Calculated properties

Within DFT-PBEsol, triclinic zinc tantalum vanadium oxide ZnTaVO6 (P1, no. 1) (biaxially strained by +3% in the (001) plane) (remark: without LO-TO splitting) is found to have a highest Γ-point phonon frequency of 977 1/cm.
Within DFT-PBEsol, SrCu2Se2 (I4/mmm) is found to have an elastic stiffness constant C33 of 118.1 GPa, an elastic stiffness constant C44 of 14.67 GPa, a ν_VRH of 0.349, a longitudinal wave velocity of the polycrystalline aggregate of 4.000 km/s, an isotropic aggregate VS of 1.925 km/s and a Debye characteristic temperature from elastic data of 239.6 K.
Within DFT-r2SCAN, tetragonal W2RuPt intermetallic (P4/mmm, no. 123) is found to have a product of resistivity and electron mean free path along the c direction of 9.687 10⁻¹⁶ Ω m².
hcp Hf was studied in PET-MAD-S 1.6 (machine-learned potential) (remark: without LO-TO splitting), where its highest Γ-point phonon frequency equals 110 1/cm.
Within DFT-HSE06, monoclinic ScIn2Te2S2 (Cm, no. 8) is found to have an atomic volume of 27.4 Å3/atom.
chalcopyrite CuAlTe2 (biaxially strained by -2.4% in the (001) plane) was studied in DFT-HSE06, where its lattice parameter a equals 5.924 Å, its lattice parameter c equals 12.33 Å, its crystallographic density Dx equals 5.308 g/cm³, its mean distance to the closest neighbouring atom equals 2.591 Å, its minimum first-shell distance around Al equals 2.619 Å and its longest Al–neighbour distance in the first coordination sphere equals 2.619 Å. In experiments on unstrained CuAlTe2 (chalcopyrite, I-42d), a = 5.976, c = 11.8 Å (298 K) and the density is 5.5 g/cm³.
Within r²SCANh, tetragonal Mg2SnSiN4 (I-42m, no. 121) (uniaxial [100] strain of -4.5%) is found to have a calculated electronic band gap of 2.61 eV.
Within SevenNet-0 (machine-learned potential), tetragonal barium copper germanide BaCuGe3 (I4mm, no. 107) is found to have an atomic volume of 21.8 Å3/atom.
Within r²SCAN-L, hexagonal Ti4GeC2P (P-6m2, no. 187) is found to have a ΔEf of -0.99 eV atom⁻¹.
Within PET-OMat-S+D3(BJ) (machine-learned potential), geikielite (MgTiO3) (R-3, no. 148) (biaxially strained by +3% in the (11-20) plane) is found to have a strain energy per atom of 16.02 meV per atom and a mean biaxial stress (tension positive) of 7.964 GPa.
Within r²SCAN+D3(BJ), C2H3AgClN (P21/m) (at 4.5 GPa) is found to have an atomic volume of 11.0 Å3/atom.
tetragonal zinc indium telluride Zn5InTe (P4/mmm, no. 123) was studied in r²SCAN+rVV10, where its atomic volume equals 19.1 Å3/atom.
rhombohedral Ca2RuPt3 intermetallic (R-3m, no. 166) was studied in DFT (LDA), where its electronic density of states near the Fermi level (within about 0.4 eV) equals 0.814 states/eV per atom.
Within DFT-PBEsol, hexagonal Y2CN2O2 (P63/mmc, no. 194) (uniaxial [0001] strain of +2.25%) is found to have an atomic volume of 13.8 Å3/atom.
Within DFT-PBEsol, trigonal strontium lead vanadium oxide SrPbV2O8 (P-3, no. 147) (remark: doubtful: two programs disagree under PBEsol) is found to have an isotropic aggregate VS of 1.577 km/s and a Debye characteristic temperature from elastic data of 205.2 K.
orthorhombic Nb5Ru intermetallic (Cmmm, no. 65) was studied in RPA@r²SCAN, where its ΔEf equals -0.17 eV atom⁻¹.
tetragonal hafnium zirconium ruthenium antimonide HfZrRu2Sb2 (P-4m2, no. 115) was studied in vdW-DF3-opt1, where its electronic density of states near the Fermi level (within about 0.2 eV) equals 1.314 states/eV per atom.
rhombohedral indium silver antimonide InAg2Sb (R-3m, no. 166) was studied in WC, where its ΔEf equals 0.11 eV atom⁻¹.
Within DFT-HSE06, tetragonal copper yttrium gallium selenide Cu2YGaSe4 (I-42m, no. 121) is found to have a calculated electronic band gap of 2.14 eV.
Within r²SCAN+rVV10, orthorhombic In6P2As3Sb (Pmm2, no. 25) is found to have a ΔEf of -0.31 eV atom⁻¹.
Within DFT-PBEsol, cubic ZrCu2In intermetallic (Fm-3m, no. 225) (at a pressure of 6 GPa) (remark: without LO-TO splitting) is found to have a highest Γ-point phonon frequency of 210 1/cm.
Within DFT-r2SCAN, tetragonal strontium cadmium oxide SrCdO2 (P4/mmm, no. 123) is found to have a calculated electronic band gap of 0.00 eV.
rhombohedral strontium hafnium oxide SrHfO3 (R-3, no. 148) was studied in SevenNet-l3i5 (machine-learned potential), where its atomic volume equals 15.1 Å3/atom.
monoclinic MgAu2Sn intermetallic (Pm, no. 6) was studied in SevenNet-l3i5 (machine-learned potential) (remark: doubtful; without LO-TO splitting), where its highest Γ-point phonon frequency equals 186 1/cm.